DFT results

aminated monoclinic HfO2(001), with 3.8 bridging NH2 and 3.8 bridging OH per nm², reaction O-H* + HfCl4 → O-HfCl3* + HCl at a full inhibitor layer of butanethiol (bound by BuSH + NH2* → C4H9S* + NH3; 3.8 per nm²), less one molecule per cell,, 1.06 nm² cell, gas at 10 Pa; transition-state theory on HSE06-D3(BJ)//r²SCAN+rVV10 (remark: not checked against measurements; no saddle was found; the products lie above the transition state; the slab has a lower form; with estimated vibrations); log10 of the net turnover frequency in s⁻¹ at 150 °C, neglecting competing reactions: -6.3; log10 of the net turnover frequency in s⁻¹ at 250 °C, neglecting competing reactions: -1.9; log10 of the net turnover frequency in s⁻¹ at 350 °C, neglecting competing reactions: 1.1
bare Ru(0001) surface, reaction C2H5S* + H2 → C2H6S + H* at a full inhibitor layer of diethyl sulfide (bound by Et2S → C2H5S* + C2H5*; 2.5 per nm²), 1.57 nm² cell, gas at 10 Pa; transition-state theory on rev-vdW-DF2//r²SCAN+rVV10 (remark: r2SCAN+rVV10 missed its lab check on layers' densities and losses; the reference surface relaxed to a lower form); log10 of the backward rate constant (s⁻¹) at 250 °C: 12.9; EA (Arrhenius) for volatile product desorption at 250 °C: 0.69 eV; log10 of the first-order rate constant for desorption of the gaseous product in s⁻¹ at 250 °C: 11.0; log10 of the reaction probability per surface collision at 250 °C: -12.6
TiN(111) with a complete layer of O on the next layer's N sites and H on every third O, carrying the product of O-H* + MoOCl4 → O-MoOCl3* + HCl, reaction MoOCl3* + H2 → MoHOCl2* + HCl, 0.93 nm² cell; r²SCAN+rVV10 (remark: the precursor's own reaction is doubtful; the reference surface relaxed to a lower form); atoms-in-molecules (AIM) charge of the reacting Mo atom at the transition state: 2.17 e; atoms-in-molecules (AIM) charge of the reacting Cl atom at the transition state: -0.48 e
bare Cu(111) surface, RuO4 adsorbed on a full inhibitor layer of thiophene (bound by thiophene → C4H3S* + ½ H2; 4.7 per nm²), 1.48 nm² cell; r²SCAN+rVV10 (remark: it binds more strongly between the inhibitors; the adsorbed precursor is ionized, so this holds only at about one per cell); nearest-neighbour distance from the molecule's O to inhibitor H: 2.25 Å; Δz of the precursor's Ru from the undisturbed layer's top heavy atom, positive above it: 2.5 Å; Q_Bader(adsorbate): -0.57 e
bare W(110), trichloro(cyclopentadienyl)hafnium adsorbed on a full inhibitor layer of butanethiol (bound by BuSH → C4H9S* + ½ H2; 6.1 per nm²), less one molecule per cell,, 1.48 nm² cell; r²SCAN+rVV10 (remark: the reference layer relaxed to a lower form); closest H···H contact between the adsorbed molecule and the inhibitor layer: 2.19 Å; Δz of the precursor's Hf from the undisturbed layer's top heavy atom, positive above it: 2.0 Å; Q_Bader(adsorbate): -0.06 e
bare amorphous Al2O3, reaction HfCl4 → HfCl3* + Cl* at a full inhibitor layer of aniline (bound by aniline → C6H6N* + H*; 2.7 per nm²), 1.11 nm² cell, gas at 10 Pa; transition-state theory on optB88-vdW//r²SCAN+rVV10 (remark: not checked against measurements; one patch of a glass that a learned potential made; with estimated vibrations); lg(k/s⁻¹) for the reaction starting from the adsorbed state, 250 °C: -6.7
amorphous SiO2 with 4.1 OH per nm², reaction C4H7O2* + H2O → nPrCOOH + OH* at a full inhibitor layer of butanoic acid (bound by nPrCOOH + OH* → C4H7O2* + H2O; 3.4 per nm²), 1.45 nm² cell, gas at 10 Pa; transition-state theory on ωB97M-V//r²SCAN+rVV10 (remark: r2SCAN+rVV10 missed its lab check on layers' densities and losses; a higher saddle may lie on the way; one patch of a glass that a learned potential made; the loss may only thin the layer; the slab has a lower form); log10 of the net turnover frequency in s⁻¹ at 150 °C, neglecting competing reactions: -5.6; log10 of the net turnover frequency in s⁻¹ at 250 °C, neglecting competing reactions: -4.5; log10 of the net turnover frequency in s⁻¹ at 350 °C, neglecting competing reactions: -3.7; log10 of the net turnover frequency in s⁻¹ at 450 °C, neglecting competing reactions: -3.1